DFT results

At the optB88-vdW//rev-vdW-DF2 level, Ru(cyclo-CCHCHCHCH)* → Ru* + cyclo-CCHCHCHCH* on Ru(0001) (remark: the same calculation in rev-vdW-DF2 missed its lab check) shows an E_a from the adsorbed reactant of 0.77 eV.
At the RPBE//rev-vdW-DF2 level, the reaction cyclo[CH(SiCl2)CHCHCHCH]* → cyclo[CH(SiCl)CHCHCHCH]* + Cl* on Ni/Si-terminated NiSi(111) (remark: the top lies below the separated reactants or products) shows an E_a from the adsorbed reactant of -0.08 eV.